First-principles data

- KS3 (P21/c): r2SCAN and r2SCAN+rVV10 high-frequency dielectric constant ε∞ 4.15, vibrational part of the static dielectric constant 2.34, refractive index 2.04, double refraction 0.282, reflectance in the transparent region below the gap 0.116, electronic polarizability volume 13.0 Å³ per formula unit
- KSbP2Se6 (P2_1, #4): HSE high-frequency dielectric constant ε∞ 6.44, refractive index 2.54, double refraction 0.104, reflectance in the transparent region below the gap 0.189, electronic polarizability volume 42.2 Å³ per formula unit
- rubidium tetrabromozincate (Rb2ZnBr4) (P2_1/c, #14): HSE high-frequency dielectric constant ε∞ 2.79, refractive index 1.67, double refraction 0.016, reflectance in the transparent region below the gap 0.063, electronic polarizability volume 21.2 Å³ per formula unit
- Mg2SeS (R-3m, #166): HSE high-frequency dielectric constant ε∞ 5.42, refractive index 2.33, double refraction 0.009, reflectance in the transparent region below the gap 0.159, electronic polarizability volume 10.8 Å³ per formula unit
- Rb2AgNbSe4 (Fddd): r2SCAN and r2SCAN+rVV10 high-frequency dielectric constant ε∞ 4.59, vibrational part of the static dielectric constant 2.48, refractive index 2.14, double refraction 0.296, reflectance in the transparent region below the gap 0.132, electronic polarizability volume 32.8 Å³ per formula unit
- aluminum niobate (AlNbO4) (Pbcn, #60): HSE high-frequency dielectric constant ε∞ 4.69, refractive index 2.16, double refraction 0.141, reflectance in the transparent region below the gap 0.135, electronic polarizability volume 7.92 Å³ per formula unit
- BaSn2O2(OH)2 (P2_1/m, #11): HSE high-frequency dielectric constant ε∞ 4.20, refractive index 2.05, double refraction 0.254, reflectance in the transparent region below the gap 0.118, electronic polarizability volume 18.1 Å³ per formula unit
- RbTlO2 (rubidium thallium oxide) (R-3m, #166): HSE high-frequency dielectric constant ε∞ 4.37, refractive index 2.09, double refraction 0.306, reflectance in the transparent region below the gap 0.124, electronic polarizability volume 8.50 Å³ per formula unit
- C6H4Cl2N2NiO (P2/c, #13): r2SCAN+rVV10 and HSE06 high-frequency dielectric constant ε∞ 3.22, vibrational part of the static dielectric constant 0.87, refractive index 1.79, double refraction 0.238, reflectance in the transparent region below the gap 0.081, electronic polarizability volume 18.5 Å³ per formula unit
- CaLa3VO8 (calcium lanthanum vanadium oxide) (Cmcm, #63): r²SCAN (remark: has imaginary modes) high-frequency dielectric constant ε∞ 3.95, refractive index 1.99, double refraction 0.069, reflectance in the transparent region below the gap 0.109, electronic polarizability volume 24.2 Å³ per formula unit, largest ωLO among the polar modes 883 1/cm
- rubidium perbromate (RbBrO4) (Pnma, #62): HSE high-frequency dielectric constant ε∞ 2.30, refractive index 1.52, double refraction 0.002, reflectance in the transparent region below the gap 0.042, electronic polarizability volume 7.82 Å³ per formula unit
- CaAu2F12 (P-4m2): HSE high-frequency dielectric constant ε∞ 2.41, refractive index 1.55, double refraction 0.006, reflectance in the transparent region below the gap 0.047, electronic polarizability volume 17.9 Å³ per formula unit
- Pb3Zn3WO6(PO4)2 (P321): r²SCAN high-frequency dielectric constant ε∞ 4.02, vibrational part of the static dielectric constant 17.7, refractive index 2.01, double refraction 0.039, reflectance in the transparent region below the gap 0.112, electronic polarizability volume 37.9 Å³ per formula unit
- Tl2HgSiSe4 (I-42m, #121): HSE high-frequency dielectric constant ε∞ 8.26, refractive index 2.87, double refraction 0.185, reflectance in the transparent region below the gap 0.234, electronic polarizability volume 36.2 Å³ per formula unit
- BaYAlSe4 (barium yttrium aluminum selenide) (P2_1/m, #11): HSE high-frequency dielectric constant ε∞ 5.68, refractive index 2.38, double refraction 0.087, reflectance in the transparent region below the gap 0.167, electronic polarizability volume 28.1 Å³ per formula unit
- Cu6TaVTe8 (P-4m2): HSE high-frequency dielectric constant ε∞ 8.60, refractive index 2.93, double refraction 0.003, reflectance in the transparent region below the gap 0.241, electronic polarizability volume 69.3 Å³ per formula unit
- hexagonal Y(OH)3 (P63/m): r²SCAN high-frequency dielectric constant ε∞ 3.13, vibrational part of the static dielectric constant 16.0, refractive index 1.77, double refraction 0.057, reflectance in the transparent region below the gap 0.077, electronic polarizability volume 5.98 Å³ per formula unit
- MgBeSe2 (magnesium beryllium selenide) (I-42d, #122): r²SCAN high-frequency dielectric constant ε∞ 4.94, vibrational part of the static dielectric constant 2.65, refractive index 2.22, double refraction 0.007, reflectance in the transparent region below the gap 0.144, electronic polarizability volume 11.6 Å³ per formula unit
- alpha-Si3N4 (P31c): r²SCAN high-frequency dielectric constant ε∞ 4.02, vibrational part of the static dielectric constant 3.68, refractive index 2.00, double refraction 0.013, reflectance in the transparent region below the gap 0.112, electronic polarizability volume 8.75 Å³ per formula unit; vs experiment: refractive index 2.1 (α, single crystal); Si3N4 (amorphous): electronic permittivity 3.8
- BaAgBiTe3 (barium silver bismuth telluride) (P2_1/m, #11): r2SCAN and r2SCAN+rVV10 high-frequency dielectric constant ε∞ 10.7, vibrational part of the static dielectric constant 18.1, refractive index 3.27, double refraction 0.559, reflectance in the transparent region below the gap 0.283, electronic polarizability volume 37.4 Å³ per formula unit
- perite (PbBiO2Cl): HSE high-frequency dielectric constant ε∞ 5.00, refractive index 2.24, double refraction 0.111, reflectance in the transparent region below the gap 0.146, electronic polarizability volume 13.5 Å³ per formula unit
- CuGaF6 (copper gallium fluoride) (R-3, #148): r2SCAN and HSE06 high-frequency dielectric constant ε∞ 2.93, vibrational part of the static dielectric constant 3.69, refractive index 1.71, double refraction 0.040, reflectance in the transparent region below the gap 0.069, electronic polarizability volume 8.31 Å³ per formula unit
- Ca2NbO3N (Cmc2_1, #36): r²SCAN high-frequency dielectric constant ε∞ 4.46, vibrational part of the static dielectric constant 10.2, refractive index 2.11, double refraction 0.211, reflectance in the transparent region below the gap 0.128, electronic polarizability volume 12.6 Å³ per formula unit
- LiReO2F4 (P-421m): HSE high-frequency dielectric constant ε∞ 2.54, refractive index 1.59, double refraction 0.001, reflectance in the transparent region below the gap 0.052, electronic polarizability volume 7.65 Å³ per formula unit